DFT results

Within r²SCAN, a neutral Ti-on-In antisite in Hf9TiIn2 (P4/mmm) (24-atom cell, from the pure elements) is found to have a ΔEf of 1.26 eV.

The (101̄1) face of In₄PdPt₂ (R3̄m) (10.8 Å film) was studied in r²SCAN, where its WF equals 4.07 eV.

A neutral Hg monovacancy (site 1 of 2) in Hg₃S₇Zn₄ (I4̄m2) (28-atom cell) was studied in r²SCAN (remark: doubtful: the moment doesn't fit the electron count, so bands are partly filled on this k-mesh), where its total magnetization of the cell equals 1.677 μB and its largest local magnetic moment (spin contribution) equals 0.249 μB.

Within r²SCAN, a Re atom occupying a Mn lattice site in G-phase Al₁₂Mn (1 in 4) is found to have a ΔE_sub of -0.96 eV.

Within GGA-PBEsol, a neutral Bi monovacancy (site 3 of 3) in Bi₄La₂Rh (P4̄m2) (28-atom cell, from the pure elements) is found to have a ΔEf of 2.09 eV.

Within GGA-PBEsol, YCu2As2 (P-3m1) (remark: without LO-TO splitting) is found to have a highest phonon wavenumber at q = 0 (without LO–TO splitting) of 229 cm^-1.

Within HSE, a neutral Ni monovacancy (next to 4 Al, 3 Ni and 4 Ta) in Al₆NbNi₃Ta₂ (Cm) (36-atom cell) is found to have an electronic density of states near the Fermi level (within about 0.4 eV) of 0.476 states/eV per atom.

Within LDA, a neutral Cl antisite on the Se site in C₃Cl₄Se₂ (P2₁/m) (36-atom cell) is found to have a total magnetization of the cell of 1 μB and a largest local magnetic moment (spin contribution) of 0.288 μB.